DFT results

At the DFT (PBEsol) level, SrAuZnGa [R3m] (remark: without LO-TO splitting) shows a top zone-centre optical mode of 194 cm^-1.
At the DFT (PBEsol) level, trigonal BaSr2As2 [P-3m1, #164] shows a bulk modulus B of 31 GPa.
At the DFT (PBEsol) level, tetragonal TaW7 [P4/mmm, #123] shows a bulk modulus B of 309 GPa.
According to TASK, Rh2Cu3 [I4/mmm] (at 16 GPa) has a density of states N(E) averaged over approximately EF ± 0.2 eV of 0.826 states/eV per atom, a spin polarisation in the vicinity of the Fermi level of -45.74 % and a maximum local spin moment of 0.685 Bohr magnetons.